Formula, Case, Theory, Remark, Result
In-Zn-O in the amorphous phase (In:Zn at. ratio 1:2), "In atom (bonded to 6 O; 3.95 Å from the defect) at an O vacancy with one H 2.4 Å away (charge -1; as H on metal; the missing O was bonded to 2 In and 2 Zn; the metals nearest to the vacant site are In at 1.8 Å, Zn at 2.2 Å, In at 2.4 Å, Zn at 2.4 Å and Zn at 3.5 Å)", r2SCAN, "such values missed their lab check, which had only other elements; a learned potential made the glass; it may ionize in a larger cell; metals trap two of the electrons, and in HSE06 such forms are almost never as stable as charge +1", ¹¹⁵In quadrupolar coupling constant C_Q 191 MHz; asymmetry parameter η of the electric field gradient tensor 0.69
amorphous In-Ga-Zn oxide (In:Ga:Zn = 10:1:1), "In atom (bonded to 5 O; 2.64 Å from the defect) at interstitial H (charge -1; as a hydroxyl; nearest metals In at 2.6 Å, In at 2.6 Å, In at 2.8 Å, In at 2.9 Å and Zn at 2.9 Å)", HSE06 on r2SCAN geometries, "such values missed their lab check, which had only other elements; a learned potential made the glass; metals trap two of the electrons, and in HSE06 such forms are almost never as stable as charge +1; includes a lasting rearrangement of the glass", ¹¹⁵In quadrupolar coupling constant C_Q 243 MHz